Simulation summary

DFT-HSE06 run on AgAlGeSe4 [I-4, No. 82] finished: computed energy gap = 2.4 eV [measured: AgAlGeSe4 (phase not stated): optical gap = 2.02 eV (298 K)]
DFT-PBEsol run on silver aluminum diselenide [P42/m, No. 84] finished: formation energy = -0.5 eV per atom
rev-vdW-DF2 run on AlB3N4 [Pm], -1.5% uniaxial strain along [001], other dimensions held finished: energy relative to the unstrained structure = 2.029 meV atom⁻¹, applied uniaxial stress (σ > 0 for tension) = -5.628 GPa
PET-OMat-S (machine-learned potential) run on CGeTi2 [R3m, No. 160] finished: V/N = 14 Å³ per atom